compound	symmetry	functional	result
LaSF	P4/nmm	r²SCAN	La 5d orbital occupancy per atom 1.4; mean energy of the filled lanthanum 5d states measured from the valence band edge -3.41 eV; La 4f orbital occupancy per atom 0.2; mean energy of the filled lanthanum 4f states measured from the valence band edge -2.09 eV; S 3p orbital occupancy per atom 4.6; mean energy of the filled sulfur 3p states measured from the valence band edge -1.35 eV
orthorhombic Sr₂BiInTe₅	#36	r2SCAN+rVV10	Te 5s orbital occupancy per atom 1.8; mean energy of the filled tellurium 5s states measured from the valence band edge -10.38 eV; Te 5p orbital occupancy per atom 4.8; mean energy of the filled tellurium 5p states measured from the valence band edge -1.85 eV
hexagonal V₂P	#189	r²SCAN	V 3d orbital occupancy per atom 4.1; occupied V 3d band centre relative to E_F -2.12 eV; P 3p orbital occupancy per atom 3.7; occupied P 3p band centre relative to E_F -5.11 eV
brookite TiO2	Pbca	r²SCAN	Ti 3d orbital occupancy per atom 1.9; mean energy of the filled titanium 3d states measured from the valence band edge -3.33 eV; O 2p orbital occupancy per atom 4.9; mean energy of the filled oxygen 2p states measured from the valence band edge -2.46 eV
orthorhombic Ti₃Ga₂Al₃	#47	r²SCAN	Al 3p orbital occupancy per atom 2.2; occupied Al 3p band centre relative to E_F -3.82 eV
monoclinic C₁₀H₁₂Cl₂O₄	#14	r2SCAN+rVV10	C 2p orbital occupancy per atom 2.7; mean energy of the filled carbon 2p states measured from the valence band edge -4.72 eV; H 1s orbital occupancy per atom 0.7; mean energy of the filled hydrogen 1s states measured from the valence band edge -5.05 eV; O 2p orbital occupancy per atom 4.5; mean energy of the filled oxygen 2p states measured from the valence band edge -3.36 eV
cubic Fe₂GaSi	#221	r²SCAN	Si 3p orbital occupancy per atom 2.8; occupied Si 3p band centre relative to E_F -5.03 eV
Y8PtTe4S3	R-3m	r2SCAN+rVV10	Te 5p orbital occupancy per atom 4.6; occupied Te 5p band centre relative to E_F -4.05 eV; S 3p orbital occupancy per atom 4.6; occupied S 3p band centre relative to E_F -5.37 eV
monoclinic La₃Al₂Ge₄	#12	r²SCAN	Ge 4s orbital occupancy per atom 1.3; occupied Ge 4s band centre relative to E_F -8.93 eV; Ge 4p orbital occupancy per atom 2.8; occupied Ge 4p band centre relative to E_F -3.04 eV
rhombohedral YZr₃Rh₄	#166	r²SCAN	Y 4d orbital occupancy per atom 2.0; occupied Y 4d band centre relative to E_F -2.07 eV; Zr 4d orbital occupancy per atom 2.9; occupied Zr 4d band centre relative to E_F -2.87 eV; Rh 4d orbital occupancy per atom 8.3; occupied Rh 4d band centre relative to E_F -2.91 eV
ZrCoRuSi2	I-4m2	r²SCAN	Si 3p orbital occupancy per atom 2.9; occupied Si 3p band centre relative to E_F -4.04 eV
Cs2Au2GeS4	Fddd	r2SCAN+rVV10	Cs 5p orbital occupancy per atom 6.0; mean energy of the filled cesium 5p states measured from the valence band edge -7.56 eV; Au 5d orbital occupancy per atom 9.6; mean energy of the filled gold 5d states measured from the valence band edge -2.63 eV; Ge 4s orbital occupancy per atom 1.2; mean energy of the filled germanium 4s states measured from the valence band edge -9.57 eV
tetragonal Nb₂CoPt	#123	r²SCAN	Nb 4d orbital occupancy per atom 4.3; occupied Nb 4d band centre relative to E_F -2.43 eV; Co 3d orbital occupancy per atom 7.7; occupied Co 3d band centre relative to E_F -2.07 eV; Pt 5d orbital occupancy per atom 8.8; occupied Pt 5d band centre relative to E_F -4.24 eV
monoclinic Ba₃RhIn₂	#15	r²SCAN	In 5p orbital occupancy per atom 2.9; occupied In 5p band centre relative to E_F -1.52 eV
tetragonal Ca₂Rh₅AlP₂	#127	r²SCAN	Rh 4d orbital occupancy per atom 8.4; occupied Rh 4d band centre relative to E_F -3.01 eV; Al 3p orbital occupancy per atom 2.3; occupied Al 3p band centre relative to E_F -3.12 eV; P 3p orbital occupancy per atom 3.5; occupied P 3p band centre relative to E_F -5.66 eV
tetragonal La₂Pt₄AgGa₃	#115	r²SCAN	Ag 4d orbital occupancy per atom 9.8; occupied Ag 4d band centre relative to E_F -5.13 eV; Ga 4s orbital occupancy per atom 1.2; occupied Ga 4s band centre relative to E_F -6.86 eV; Ga 4p orbital occupancy per atom 2.2; occupied Ga 4p band centre relative to E_F -3.39 eV